First-principles data

With r²SCAN with HSE06 band edges, we obtain for KCu4AsS4 (P2_1) (remark: only lower bounds) a p type limit above valence band of -0.04 eV and a n type limit below conduction band of 1.10 eV.
With r²SCAN+rVV10 with HSE06 band edges, we obtain for MgCdTe2 (P3m1) a p type limit above valence band of -0.09 eV and a n type limit below conduction band of -0.03 eV.
With r²SCAN+rVV10 with HSE06 band edges, we obtain for Sc3In3ZrSe8 (R-3m) a p type limit above valence band of -0.30 eV and a n type limit below conduction band of 0.42 eV.
With r²SCAN with HSE06 band edges, we obtain for Sr2ZnPdO5 (Cmc2_1) (remark: only lower bounds) a p type limit above valence band of 0.72 eV and a n type limit below conduction band of 0.07 eV.